Simulation summary

At the LC-ωPBE level, Pb3HgS4 (lead mercury sulfide) in P-43m shows a calculated band gap of 5.04 eV.
At the PBEsol+DMFT level, Pd3TeSe5 in R3 (fixed Pt3TeSe5 cell) shows a calculated band gap of 0.00 eV.
According to r²SCAN, Hf3SbN in Pm-3m has a calculated band gap of 0.00 eV.
At the PBEsol level, C11b Cr2Al in I4/mmm (+1.5% uniaxial strain along [001]) shows a calculated band gap of 0.00 eV.